1. InMo₂O₈Rb (space group P3̄m1, trigonal): HSE06 calculated least direct gap 5.85 eV, density 3.72 g/cm³, energy above competing phases -52 meV/atom
2. GaInMgTe₄ (space group I4̄, tetragonal): HSEsol energy of formation -0.6 eV per atom
3. Ba₂CeMoO₆ (space group I4/m, tetragonal): r2SCAN+U volume 15 Å³ per atom
4. F₃Tl (space group R3̄c, rhombohedral): r2SCAN+rVV10 density 7.23 g/cm³, energy above competing phases 65 meV/atom, cohesive energy 3.25 eV/atom [lab value: F3Tl (orthorhombic, Pnma): density = 8.65 g/cm³]
5. Li3NbSiN4 (space group I-4): r2SCAN energy of formation -1.0 eV per atom
6. HfNi₅ (space group P6/mmm, hexagonal): PBE calculated band gap 0.0 eV
7. BrCaCdF₃ (space group R3m, rhombohedral): r2SCAN energy of formation -3.0 eV per atom
8. GeKZn (space group P6₃/mmc, hexagonal): r2SCAN density 3.55 g/cm³, cohesive energy 2.14 eV/atom, states at Fermi level 0.45 per eV per atom
9. AlB₁₂C₂ (space group Cm, monoclinic): r2SCAN volume 8 Å³ per atom
10. AlHSe (space group P-6m2): r2SCAN+rVV10 volume 18 Å³ per atom
11. Mn₂Pt₃Sb₃Zr (space group Imm2, orthorhombic): r2SCAN energy of formation -0.8 eV per atom
12. Ga₂Ge₂Hg₅Se₁₁ (space group P1, triclinic): r2SCAN calculated least direct gap 1.49 eV